Computed values

Q: What does r2SCAN+rVV10 give for MoO2Cl2 adsorbed on W(110), with half a layer of O in threefold hollows (2×1) (1.13 nm² cell) (remark: not checked against measurements; a bond of the adsorbed molecule is much longer than in the gas)?
A: The adsorption energy for molecular (undissociated) adsorption, negative if favorable is -2.50 eV.

Q: What does rev-vdW-DF2//r2SCAN+rVV10 give for the reaction Hf(NMe2)4 → C8H23HfN4* + H* (by C-H scission; Hf(NMe2)4 = tetrakis(dimethylamido)hafnium) at a full inhibitor layer of p-toluidine (bound by toluidine → C7H8N* + ½ H2; 1.9 per nm²) on bare Ru(0001) (1.57 nm² cell) (remark: not checked against measurements; an unconfirmed saddle)?
A: The ETS − E(separated reactants) is 0.81 eV, the activation barrier from the adsorbed state is 1.52 eV and the shift of the transition-state energy by the inhibitor, inhibited less uninhibited surface, each at its best site is 3.64 eV.